{"formula": "C interstitial near the SiO2/4H-SiC(1-100) interface", "case": "1.2 Å into amorphous SiO2 from interface 2, bonded to 1 C + 3 Si at charge +2 and to 4 Si at charge -2", "xc": "r2SCAN", "remark": "one site in one model; includes a wider rearrangement of the stack; its rebonding leaves an atom further out short of a bond; the defect moves or rebonds away from this site; not converged with the cell's size; its depth differs with its charge; the same calculation in HSE06 missed its lab check", "effective correlation energy U (charge +1) [eV]": 1.10}